DFT results

* amorphous InGaZnO4 (cooled at 3 K/ps), hydroxyl's O at interstitial H (charge +1): r2SCAN with a full core hole (remark: such values missed their lab check; a learned potential made the glass; most sites include a lasting rearrangement of the glass) shift of the centroid of the O K-edge absorption (relative to the same atom without the defect, mean over 15 sites) 0.93 eV, shift of the centroid of the O K-edge absorption (relative to the same atom without the defect, lowest of 15 sites) 0.54 eV, shift of the centroid of the O K-edge absorption (relative to the same atom without the defect, highest of 15 sites) 1.30 eV, scatter (1σ) of the shift of the centroid of the O K-edge absorption (over 15 sites) 0.23 eV
* amorphous In-Ga-Zn oxide (In:Ga:Zn = 3:1:1), O atom (of those within 4 Å) whose 1s level changes most at an O vacancy (charge 0): LAK with a full core hole on r2SCAN geometries (remark: such values missed their lab check; a learned potential made the glass; some sites may ionize in a larger cell; some sites include a lasting rearrangement of the glass) shift of the centroid of the O K-edge absorption (relative to the same atom without the defect, mean over 16 sites) -0.08 eV, shift of the centroid of the O K-edge absorption (relative to the same atom without the defect, lowest of 16 sites) -0.67 eV, shift of the centroid of the O K-edge absorption (relative to the same atom without the defect, highest of 16 sites) 0.30 eV, scatter (1σ) of the shift of the centroid of the O K-edge absorption (over 16 sites) 0.25 eV, shift of the centroid of the O K-edge absorption (relative to the same atom without the defect, mean over the 3 sites where it's bonded to 3 In) -0.15 eV, shift of the centroid of the O K-edge absorption (relative to the same atom without the defect, mean over the 3 sites where it's bonded to 3 In and 1 Ga) -0.32 eV
* a-InGaZnO (In:Ga:Zn = 4:2:3), O atom (of those within 4 Å) whose 1s level changes most at an O vacancy (charge +2): LAK with a full core hole on r2SCAN geometries (remark: such values missed their lab check; a learned potential made the glass; some sites aren't minima in HSE06; some sites include a lasting rearrangement of the glass) shift of the centroid of the O K-edge absorption (relative to the same atom without the defect, mean over 16 sites) -0.11 eV, shift of the centroid of the O K-edge absorption (relative to the same atom without the defect, lowest of 16 sites) -0.54 eV, shift of the centroid of the O K-edge absorption (relative to the same atom without the defect, highest of 16 sites) 0.37 eV, scatter (1σ) of the shift of the centroid of the O K-edge absorption (over 16 sites) 0.20 eV
* a-InGaZnO (In:Ga:Zn = 5:1:6), O atom (of those within 4 Å) whose 1s level changes most at an O vacancy (charge 0): r2SCAN with a full core hole (remark: such values missed their lab check; a learned potential made the glass; some sites may ionize in a larger cell; some sites include a lasting rearrangement of the glass) shift of the centroid of the O K-edge absorption (relative to the same atom without the defect, mean over 15 sites) 0.01 eV, shift of the centroid of the O K-edge absorption (relative to the same atom without the defect, lowest of 15 sites) -0.40 eV, shift of the centroid of the O K-edge absorption (relative to the same atom without the defect, highest of 15 sites) 0.27 eV, scatter (1σ) of the shift of the centroid of the O K-edge absorption (over 15 sites) 0.18 eV
* a-InGaZnO (In:Ga:Zn = 3:1:2), O atom (of those within 4 Å) whose 1s level changes most at an O vacancy (charge +2): LAK with a full core hole on r2SCAN geometries (remark: such values missed their lab check; a learned potential made the glass; some sites include a lasting rearrangement of the glass) shift of the centroid of the O K-edge absorption (relative to the same atom without the defect, mean over 16 sites) -0.03 eV, shift of the centroid of the O K-edge absorption (relative to the same atom without the defect, lowest of 16 sites) -0.29 eV, shift of the centroid of the O K-edge absorption (relative to the same atom without the defect, highest of 16 sites) 0.35 eV, scatter (1σ) of the shift of the centroid of the O K-edge absorption (over 16 sites) 0.18 eV
* amorphous oxide of In and Ga in the atomic ratio 1:1, hydroxyl's O at interstitial H (charge +1): r2SCAN with half a core hole (remark: such values missed their lab check; a learned potential made the glass; some sites include a lasting rearrangement of the glass) shift of the centroid of the O K-edge absorption (relative to the same atom without the defect, mean over the 3 sites where it's bonded to 3 In) 1.44 eV, shift of the centroid of the O K-edge absorption (relative to the same atom without the defect, mean over the 4 sites where it's bonded to 1 In and 1 Ga) 1.62 eV
* a-InGaZnO (In:Ga:Zn = 1:2:1), hydroxyl's O at interstitial H (charge +1): LAK with a full core hole on r2SCAN geometries (remark: such values missed their lab check; a learned potential made the glass; some sites include a lasting rearrangement of the glass) shift of the centroid of the O K-edge absorption (relative to the same atom without the defect, mean over 15 sites) 0.85 eV, shift of the centroid of the O K-edge absorption (relative to the same atom without the defect, lowest of 15 sites) 0.36 eV, shift of the centroid of the O K-edge absorption (relative to the same atom without the defect, highest of 15 sites) 1.62 eV, scatter (1σ) of the shift of the centroid of the O K-edge absorption (over 15 sites) 0.29 eV
* a-InGaZnO (In:Ga:Zn = 2:1:1), hydroxyl's O at interstitial H (charge +1): r2SCAN with half a core hole (remark: such values missed their lab check; a learned potential made the glass; some sites aren't minima in HSE06; some sites include a lasting rearrangement of the glass) shift of the centroid of the O K-edge absorption (relative to the same atom without the defect, mean over 16 sites) 1.44 eV, shift of the centroid of the O K-edge absorption (relative to the same atom without the defect, lowest of 16 sites) 1.08 eV, shift of the centroid of the O K-edge absorption (relative to the same atom without the defect, highest of 16 sites) 1.75 eV, scatter (1σ) of the shift of the centroid of the O K-edge absorption (over 16 sites) 0.19 eV